Simulation summary

r²SCAN predicts that a Zn atom (bonded to 4 O; 2.77 Å from the defect) at an O vacancy (charge +2; the missing O was bonded to 1 Ga and 2 Zn; nearest metals Ga at 2.4 Å, Zn at 2.7 Å, Zn at 2.7 Å, Zn at 2.7 Å and Zn at 2.8 Å) in amorphous gallium-zinc oxide (1:5 Ga:Zn) (remark: not checked against measurements; a learned potential made the glass; without the cell's charged background, about 0.2 eV higher per unit of positive charge; with the core hole its sign may differ) has an initial-state zinc 1s core-electron binding energy minus its mean value in the film without defects of -0.36 eV and a Zn 1s binding energy shift without final-state effects, relative to the same atom in the absence of the defect of -0.40 eV.

r²SCAN gives a Zn atom (bonded to 4 O; 3.87 Å from the defect) at interstitial H (charge -1; as a hydroxyl; nearest metals Zn at 2.4 Å, Zn at 2.4 Å, Zn at 2.4 Å, Zn at 2.6 Å and Zn at 2.7 Å) in amorphous indium-zinc oxide (1:5 In:Zn) (remark: not checked against measurements; a learned potential made the glass; metals trap two of the electrons, and in HSE06 such forms are almost never as stable as charge +1; includes a lasting rearrangement of the glass; without the cell's charged background, about 0.2 eV higher per unit of positive charge; with the core hole its sign may differ) an initial-state zinc 1s core-electron binding energy minus its mean value in the film without defects of -0.18 eV and a Zn 1s binding energy shift without final-state effects, relative to the same atom in the absence of the defect of 0.00 eV.

r²SCAN predicts that a Zn atom (bonded to 4 O; 3.89 Å from the defect) at an O vacancy (charge 0; the missing O was bonded to 2 Ga and 2 Zn; nearest metals Zn at 1.6 Å, Zn at 1.6 Å, Ga at 1.9 Å, Ga at 2.5 Å and Ga at 3.5 Å) in amorphous Ga-Zn oxide (Ga:Zn = 2:1) (remark: not checked against measurements; a learned potential made the glass; with the core hole its sign may differ) has an initial-state zinc 1s core-electron binding energy minus its mean value in the film without defects of 0.06 eV and a Zn 1s binding energy shift without final-state effects, relative to the same atom in the absence of the defect of 0.03 eV.

r²SCAN predicts that a Zn atom (bonded to 4 O; 2.85 Å from the defect) at an O vacancy holding one H (charge +1; as H on metal; the missing O was bonded to 1 Ga and 2 Zn; nearest metals Zn at 2.0 Å, Ga at 2.1 Å, Zn at 2.3 Å, Ga at 2.9 Å and Ga at 3.2 Å) in amorphous gallium-zinc oxide (1:1 Ga:Zn) (remark: not checked against measurements; a learned potential made the glass; without the cell's charged background, about 0.2 eV higher per unit of positive charge; with the core hole its sign may differ) has an initial-state zinc 1s core-electron binding energy minus its mean value in the film without defects of 0.36 eV and a Zn 1s binding energy shift without final-state effects, relative to the same atom in the absence of the defect of -0.06 eV.